DFT results

| formula | symmetry | system | functional | volume [A^3/atom] |
|---|---|---|---|---|
| TaTi4C5 | R-3m | +3% uniaxial strain along [0001] | PET-MAD-S 1.6 (machine-learned potential) | 10.6 |
| Mg4As2O9 | P-3, #147 | at 4 GPa | SevenNet-0 (machine-learned potential) | 9.9 |